Simulation summary

DD-PBE0 on HSE06 geometries run on rutile GeO2 [P42/mnm], N replacing O paired with Al replacing Ge (N_O–Al_Ge), charge +1, spin 1/2, about C1 symmetry, nucleus: Ge with 6 O at 1.82 to 2.03 Å, 2.78 Å from the atom with the most spin (remark: this charge is never the stable one) finished: quadrupole coupling eQVzz/h of ⁷³Ge = 22.8 MHz, net spin on the atom (in its Voronoi cell) = 0.009 electrons